tungsten molybdenum nitride (WMo₃N₄) (space group P3̄m1, #164) was studied in N12, where its enthalpy of formation equals -0.30 eV atom⁻¹.

Cd₂Pb₂SeTe₃ (space group R3m, #160) was studied in PET-OMAD-S (machine-learned potential), where its enthalpy of formation equals -0.28 eV atom⁻¹.

scandium hafnium nitride (ScHf₃N₄) (space group Cmmm, #65) was studied in PET-OMat-S (machine-learned potential), where its enthalpy of formation equals -1.90 eV atom⁻¹.

Within PBEsol, Nb2CrZn (space group P4/mmm) is found to have an enthalpy of formation of 0.03 eV atom⁻¹.